Calculated properties

At the PBEsol level, Y2VPO8 in I-4m2 shows a shear sound speed (polycrystalline) of 3.621 km/s and a ΘD (elastic) of 520.0 K.
At the PBEsol level, the (110) surface plane of VPtNi in Pmmm (8.5 Å thin film) shows a mean nearest-neighbour distance of 2.482 Å, a slab thickness d between the centres of the outermost atoms of 6.424 Å and a shortest interatomic contact of 2.405 Å.
According to SevenNet-0 (machine-learned potential), the (100) surface of PtNi2Al3 in Cmmm (4.1 Å film) has a surface formation energy of 1.3 J m-2.
According to PBEsol, a (110) slab of Fe (approximately 10 Å thick, with Co on the outermost Fe sites) has an electronic DOS in a window of about ±0.2 eV centered on the Fermi energy of 0.956 states/eV per atom, a spin polarisation in the vicinity of the Fermi level of -47.86 % and a maximum site-projected spin moment of 2.541 μB.
At the PBE level, a neutral Cu vacancy (site 1 of 2) in Cu2GaAlS4 in I-4 (under +2.25% of biaxial strain in the (001) plane, 32-atom cell) (remark: doubtful) shows a total spin moment per cell of 0.919 μB.
At the PBE+D3 level, a (10-10) slab of InSb (ca. 12 Å thick) shows an ionisation energy of 4.5 eV.
According to PBE, Fe_Co in YCoGa5 in P4/mmm (site fraction 1/4) has a unit-cell parameter a of 4.228 Å, a length of lattice vector c of 6.854 Å, a ⟨dNN⟩ (dopant site, 8-fold coordination) of 2.471 Å and a relative change in volume per atom of 0.112 %.
At the PET-OMat-S (machine-learned potential) level, a neutral P vacancy (site 1 of 6) in β-RuP4 in P-1 (30-atom cell, P-rich) shows an E_form of 3.1 eV.